1. RbBr(110) deposited on InAs(110): r2SCAN+rVV10 with HSE06 band edges valence-band offset (RbBr minus InAs) -2.30 eV, conduction-band offset (RbBr minus InAs) 2.77 eV
2. InP(111)B deposited on AlAs(111)A, fit 3: r2SCAN+rVV10 (remark: not checked against measurements) valence-band offset (InP minus AlAs) 0.13 eV, conduction-band offset (InP minus AlAs) -0.50 eV
3. GaN/In0.1875Al0.1875Ga0.625N (substrate: GaN(10−10)): HSE06+SOC (remark: this method failed a lab check: barrier for holes) valence-band offset (GaN minus In0.1875Al0.1875Ga0.625N) 0.006 eV
4. GdSi/AlN(10-10) Schottky junction: r²SCAN γ_int 1.60 J/m^2
5. AlF3(10-14) covered by BaGeF6(01-12): r2SCAN+rVV10 work of separation 0.89 J/m^2, shortest interatomic distance across the interface 1.86 angstrom, interface dipole -2.19 eV
6. Sb(0001)/BaF2(111) stack: r2SCAN+rVV10 (remark: this method failed a lab check: a work of adhesion's change between two substrates) work of separation 0.21 J/m^2, effective work of adhesion min(W_sep, 2γ_metal) 0.21 J/m^2, wetting angle θ 107 degrees
7. P6422 TaSi2(10-10) on I41/amd YVO4(100): r2SCAN+rVV10 (remark: this method failed a lab check: work of separation) work of separation 1.56 J/m^2
8. RuAl(110)/B-terminated VB2(0001) stack: r2SCAN+rVV10 work of separation 4.44 J/m^2, effective work of adhesion min(W_sep, 2γ_metal) 4.44 J/m^2, wetting angle θ 50 degrees, interlayer distance at the interface 1.79 angstrom